{"compound": "TiRh4Zn2Ge", "space_group": "P4/mmm", "method": "DFT (PBEsol)", "c33 [GPa]": 257.9, "c44 [GPa]": 99.00, "VRH Poisson's ratio": 0.344, "polycrystalline longitudinal sound velocity [km s⁻¹]": 5.581, "transverse wave speed cT in a polycrystalline solid [km s⁻¹]": 2.723, "θD from the mean sound velocity [K]": 383.1}
{"compound": "Y5Cu4Al", "space_group": "P4/mmm", "system": "on the lattice of Sc5Cu4Al", "method": "DFT (PBEsol)", "c33 [GPa]": 192.7, "c44 [GPa]": 73.31, "VRH Poisson's ratio": 0.348, "polycrystalline longitudinal sound velocity [km s⁻¹]": 5.576, "transverse wave speed cT in a polycrystalline solid [km s⁻¹]": 2.695, "θD from the mean sound velocity [K]": 350.5}
{"compound": "MgCdSe2", "space_group": "I-42d", "method": "r2SCAN meta-GGA", "c33 [GPa]": 64.07, "c44 [GPa]": 24.15, "VRH Poisson's ratio": 0.354, "polycrystalline longitudinal sound velocity [km s⁻¹]": 4.050, "transverse wave speed cT in a polycrystalline solid [km s⁻¹]": 1.925, "θD from the mean sound velocity [K]": 213.7}
{"compound": "Ti5WRu4", "space_group": "P4/mmm", "method": "r2SCAN meta-GGA", "c33 [GPa]": 402.9, "c44 [GPa]": 92.93, "VRH Poisson's ratio": 0.293, "polycrystalline longitudinal sound velocity [km s⁻¹]": 6.251, "transverse wave speed cT in a polycrystalline solid [km s⁻¹]": 3.380, "θD from the mean sound velocity [K]": 458.3}